Calculated properties

crystal & space group & system & theory & result \\
\hline
MgZrNi2 & - & (110) film, about 9 Å thick, with Zn for the outermost Mg & DFT (r2SCAN) & density of states within about 0.2 eV of the Fermi level 0.679 states/eV per atom \\
MnCoNi2 & I4/mmm & (100) surface, 5.2 Å film & DFT (r2SCAN) & net moment 1.80 μB per atom \\
tetragonal CaRuBN & P4/nmm & O_N, 1 in 8 & DFT (r2SCAN) & substitution energy -3.37 eV \\
Co4Si5 & P21/m & - & DFT-PBEsol & density of states within about 0.4 eV of the Fermi level 0.404 states/eV per atom \\
trigonal Hf6CN & P-31c & - & HSE03 & density of states within about 0.4 eV of the Fermi level 0.578 states/eV per atom \\
monoclinic InGa3Al4As8 & C2 & Ga_Al[0] (site 3 of 3), 32-atom cell & CAM-B3LYP & calculated widest gap near the Fermi level 4.095 eV; calculated gap between filled and empty levels 4.095 eV \\
ScCu2O4 & I41/a & neutral H interstitial, 28-atom cell & r2SCAN+D3(BJ)-ATM & density of states within about 0.4 eV of the Fermi level 0.196 states/eV per atom; spin polarisation near the Fermi level 83.97 %; net spin moment of the cell 5 μB; largest spin moment on one atom 0.596 μB \\
orthorhombic B3P2Sb & Imm2 & Ga_B (next to 3 P and 1 Sb), 1 in 27 & DFT-PBEsol & substitution energy 1.11 eV \\